Calculated properties

a mean-field microkinetic model on optB88-vdW//rev-vdW-DF2 (worse than guessing on published processes) gives thermal ALD of Ir on Ir(111) from Ir(C2H4)2Cp, then N2H4 (doses: 10 Pa for 2 s then 100 Pa for 10 s, with 5 s purges) (remark: this model missed its lab check; the model has no sink for the precursor's carbon, so any that stays limits growth) an ALD window lower temperature limit, 50–400 °C scan of 400 °C.
a mean-field microkinetic model on optB88-vdW//rev-vdW-DF2 (worse than guessing on published processes) gives thermal ALD of Rh on Rh(211) from Rh(acetylacetonate)(CO)2, followed by HCOOH (doses: 10 Pa for 2 s then 100 Pa for 10 s, with 5 s purges, acac: acetylacetonate) (remark: this model missed its lab check; every site acts as a step edge in the model; the precursor already loosens a ligand as it lands; the model has no sink for the precursor's carbon, so any that stays limits growth) an ALD window lower temperature limit, 50–400 °C scan of 325 °C.